[transition-state theory on optB88-vdW//r²SCAN+rVV10] amorphous SiO₂ with 4.1 OH/nm², reaction O-[C3H9Si]* + Hf(OiPr)4 → O-Hf(OiPr)3* + [C3H9Si]OiPr (Hf(OiPr)4 = tetraisopropoxohafnium) at a full inhibitor layer of (dimethylamino)trimethylsilane (bound by SiMe3(NMe2) + H* → SiC3H9* + C2H7N; 2.8 per nm²), less one molecule per cell,, in-plane cell area 1.45 nm², pressure of the gas 10 Pa (remark: not checked against measurements; crowded by its periodic images; from a constrained structure, not a true saddle; one patch of a glass that a learned potential made; the slab has a lower form; the top may be a constrained point on the way into the layer; with estimated vibrations): log10[k(250 °C)/s⁻¹] for the adsorbed precursor state reacting = 4.6
[transition-state theory on rev-vdW-DF2//r²SCAN+rVV10] amorphous Si₃N₄ with 4.3 NH₂ and 4.3 NH per 100 Å² of surface, reaction [C5H7O2]* + HfCpCl3 → Cl* + [C5H7O2]Hf(C5H5)Cl2 (HfCpCl3 = trichloro(cyclopentadienyl)hafnium) at a full inhibitor layer of acetylacetone (enol) (bound by Hacac + NH2* → C5H7O2* + NH3; 3.4 per nm²), less one molecule per cell,, in-plane cell area 1.16 nm², pressure of the gas 10 Pa (remark: not checked against measurements; its edge-sharing tetrahedra may be unusually reactive; one patch of a glass that a learned potential made; the slab has a lower form; with estimated vibrations): log10[k(250 °C)/s⁻¹] for the adsorbed precursor state reacting = -9.6